First-principles data

compound & case & theory & remark & E$_B$(Ti 2p3/2) − E$_B$(substrate Ti 2p3/2) [eV] \\
\hline
bare TiN (100) substrate & surface Ti atom (bonded to 5 N, and to Cl of the adsorbate; 0.1 Å below the adsorbate-free surface's top heavy atom; one of 4 alike) beside intact adsorbed SiCl4, coverage 0.86 × 10¹⁴ cm⁻² & PBEsol ΔSCF on r²SCAN+rVV10 geometries & its lab check passed, but had no case like this; at best metastable, as a reacted form is lower & 0.01 \\